Computed values

When CuSbCl₄ in No. 12 is calculated with LDA, the lowest zone-center optical phonon frequency (negative if imaginary) is -34.23 cm^-1.
When ordered Cd₀.₅Zn₀.₅Te in No. 156 (ε_biax = +3% in the (0001) plane) is calculated with LDA, the lowest zone-center optical phonon frequency (negative if imaginary) is 35.46 cm^-1.
We ran vdW-DF2 on ordered Ga₀.₅In₀.₅N in No. 156 (P = 0.5 GPa) and found that its lowest zone-center optical phonon frequency (negative if imaginary) is 102.8 cm^-1.
When Au2In2SnSb in P-4m2 is calculated with MACE-MPA-0 (machine-learned potential), the lowest zone-center optical phonon frequency (negative if imaginary) is 37.93 cm^-1.